Computed values

Calculations on the HfF(OH)2⁺ + OH dissociation channel of isolated HfF(OH)3⁺ with ωB97M-V//ωB97X-D3(BJ) (remark: not checked against measurements) yield a dissociation energy D_0 of 1.64 eV.
Calculations on the gas-phase dissociation IrCp(CO)(OH2)⁻ (in loosely held pieces) → IrCp(CO)⁻ + H2O with ωB97M-V//ωB97X-D3(BJ) (remark: not checked against measurements) yield a dissociation energy D_0 of 0.53 eV.
Calculations on the gas-phase dissociation InH(OtBu)⁺ → In(OtBu)⁺ + H with ωB97M-V//ωB97X-D3(BJ) (remark: not checked against measurements) yield a dissociation energy D_0 of 2.41 eV.
Calculations on the gas-phase dissociation MeSH⁺ → CH2SH + H⁺ (parent molecule: methanethiol) with ωB97M-V//ωB97X-D3(BJ) (remark: not checked against measurements) yield a dissociation energy D_0 of 8.13 eV.
Calculations on the gas-phase dissociation In(tBu)3⁻ → In(tBu)2 + tBu⁻ with ωB97M-V//ωB97X-D3(BJ) (remark: not checked against measurements) yield a dissociation energy D_0 of 2.92 eV.
With ωB97M-V//ωB97X-D3(BJ), we obtain for the gas-phase dissociation AlBr3(NHMe2)⁺ → AlBr2(NHMe2) + Br⁺ (remark: not checked against measurements) a dissociation energy D_0 of 7.04 eV.
With ωB97M-V//ωB97X-D3(BJ), we obtain for the dissociation of gaseous (CF3CO)2O⁺ into isomerized CF3C(O)OC(O)CF2⁺ and atomic F (parent molecule: trifluoroacetic anhydride) (remark: not checked against measurements) a dissociation energy D_0 of 1.75 eV.
Calculations on the gas-phase dissociation W(OMe)2⁺ → W(OMe) + OCH3⁺ (rearranged) with ωB97M-V//ωB97X-D3(BJ) (remark: not checked against measurements; a ground state's spin is unsure) yield a dissociation energy D_0 of 5.58 eV.
With ωB97M-V//ωB97X-D3(BJ), we obtain for the gas-phase dissociation C6H5I⁻ → C6H4I⁻ (SMILES Ic1[c]cccc1) + H (parent molecule: iodobenzene) (remark: not checked against measurements) a dissociation energy D_0 of 3.40 eV.
Calculations on the gas-phase reaction Se(NH2)2⁻ → Se(NH2) + NH2⁻ with ωB97M-V//ωB97X-D3(BJ) (remark: not checked against measurements; the ion is at best metastable; a dipole-bound anion wouldn't show in this basis) yield a dissociation energy D_0 of 1.33 eV.
Calculations on the reaction Si2H3⁺(g) → SiH2Si(g) + H⁺(g) (parent molecule: disilenyl radical) with ωB97M-V//ωB97X-D3(BJ) (remark: not checked against measurements) yield a dissociation energy D_0 of 8.90 eV.
With ωB97M-V//ωB97X-D3(BJ), we obtain for the gas-phase dissociation Ir(hfac)⁻ → Ir + hfac⁻ (hfac: hexafluoroacetylacetonato) (remark: not checked against measurements; includes a large, rough spin-orbit shift; spin-contaminated) a dissociation energy D_0 of 1.10 eV.
Calculations on the gas-phase dissociation GeMe2⁻ → GeMe + CH3⁻ with ωB97M-V//ωB97X-D3(BJ) (remark: not checked against measurements) yield a dissociation energy D_0 of 3.14 eV.
With ωB97M-V//ωB97X-D3(BJ), we obtain for the gas-phase dissociation HfH4⁺ (rearranged) → HfH3 + H⁺ (remark: not checked against measurements) a dissociation energy D_0 of 7.88 eV.
Calculations on H⁻ formation from gas-phase CoH⁻ by Co atom loss with ωB97M-V//ωB97X-D3(BJ) (remark: not checked against measurements; a ground state's spin is unsure) yield a dissociation energy D_0 of 2.57 eV.
Calculations on the gas-phase dissociation GeMe2(iPr)⁻ → GeMe(iPr) + CH3⁻ with ωB97M-V//ωB97X-D3(BJ) (remark: not checked against measurements) yield a dissociation energy D_0 of 3.33 eV.
Calculations on the gas-phase dissociation Ti(OiPr)3⁺ → Ti(OiPr)2 + OiPr⁺ (rearranged) with ωB97M-V//ωB97X-D3(BJ) (remark: not checked against measurements) yield a dissociation energy D_0 of 3.77 eV.
With ωB97M-V//ωB97X-D3(BJ), we obtain for the gas-phase dissociation GaCp⁺ → Ga + Cp⁺ (remark: not checked against measurements) a dissociation energy D_0 of 3.77 eV.
Calculations on the gas-phase dissociation SeH(OMe)⁻ → SeH + OCH3⁻ with ωB97M-V//ωB97X-D3(BJ) (remark: not checked against measurements) yield a dissociation energy D_0 of 1.14 eV.
Calculations on the gas-phase dissociation Ge(O)H2⁺ → Ge(O)H + H⁺ with ωB97M-V//ωB97X-D3(BJ) (remark: not checked against measurements; the ion is at best metastable) yield a dissociation energy D_0 of 6.59 eV.
Calculations on the gas-phase dissociation RhOI2⁻ → RhI2⁻ + O with ωB97M-V//ωB97X-D3(BJ) (remark: not checked against measurements; unsure, as CCSD(T) disagrees) yield a dissociation energy D_0 of 3.28 eV.
Calculations on the gas-phase dissociation GeMe(SiH3)⁺ → GeMe⁺ + SiH3 with ωB97M-V//ωB97X-D3(BJ) (remark: not checked against measurements) yield a dissociation energy D_0 of 1.62 eV.
Calculations on the gas-phase dissociation CoF2Cl⁺ → CoFCl⁺ + F with ωB97M-V//ωB97X-D3(BJ) (remark: not checked against measurements; a ground state's spin is unsure) yield a dissociation energy D_0 of 1.86 eV.
With ωB97M-V//ωB97X-D3(BJ), we obtain for the gas-phase dissociation BeH2⁺ (in loosely held pieces) → BeH + H⁺ (remark: not checked against measurements) a dissociation energy D_0 of 7.08 eV.
With ωB97M-V//ωB97X-D3(BJ), we obtain for the gas-phase dissociation CF3CH=CF2⁺ → CF3CCF2 + H⁺ (parent molecule: 1,1,3,3,3-pentafluoropropene) (remark: not checked against measurements) a dissociation energy D_0 of 7.96 eV.
Calculations on the fragmentation of gas-phase Zn(SiCl3)Cl⁺ to SiCl3⁺ and neutral ZnCl with ωB97M-V//ωB97X-D3(BJ) (remark: not checked against measurements) yield a dissociation energy D_0 of 0.92 eV.
Calculations on the gas-phase dissociation ZnCl(hmds)⁻ → Zn(hmds) + Cl⁻ (hmds: bis(trimethylsilyl)amido) with ωB97M-V//ωB97X-D3(BJ) (remark: not checked against measurements) yield a dissociation energy D_0 of 1.79 eV.
Calculations on the gas-phase dissociation AsH(iPr)⁻ → As(iPr)⁻ + H with ωB97M-V//ωB97X-D3(BJ) (remark: not checked against measurements) yield a dissociation energy D_0 of 3.09 eV.
Calculations on the gas-phase dissociation InMe(OMe)2⁻ → In(OMe)2⁻ + CH3 with ωB97M-V//ωB97X-D3(BJ) (remark: not checked against measurements) yield a dissociation energy D_0 of 1.02 eV.
With ωB97M-V//ωB97X-D3(BJ), we obtain for the gas-phase dissociation InCl(NMe2)2⁻ → In(NMe2)2⁻ + Cl (remark: not checked against measurements) a dissociation energy D_0 of 3.30 eV.
With ωB97M-V//ωB97X-D3(BJ), we obtain for gas-phase elimination of an atomic chlorine anion from LaCl2⁻ to leave LaCl (remark: not checked against measurements; a ground state's spin is unsure; spin-contaminated) a dissociation energy D_0 of 2.88 eV.
With ωB97M-V//ωB97X-D3(BJ), we obtain for the gas-phase dissociation GeMe(NH2)3⁺ → Ge(NH2)3 + CH3⁺ (remark: not checked against measurements) a dissociation energy D_0 of 4.70 eV.